Q: What does DFT (PBEsol) give for a neutral vacancy on the selenium sublattice (V_{Se}) (site 2 of 2) in HgZn7S6Se2 [P3m1] (48-atom supercell, referenced to the pure elements)?
A: The formation energy is 3.4 eV.

Task: estimate the DFT (PBEsol) result for a neutral Se-on-As antisite (site 2 of 2) in Y8As4PSe3 [R-3m] (32-atom cell, from the pure elements).
Answer: formation energy -0.5 eV